Simulation summary

crystal; case; theory; remark; share of the conduction band edge on As [%]; spin splitting of the conduction band edge (minority minus majority) [eV]
As-substituted 2H-WSe2 (P63/mmc, 6.25% of the Se sublattice, 2.0×10²¹ dopants/cm³); layered bulk, periodic dopants (q = 0), undoped r2SCAN+rVV10 cell, w/o SOC; HSE06 on r²SCAN+rVV10 geometries; not checked against measurements; 0.8; 0.016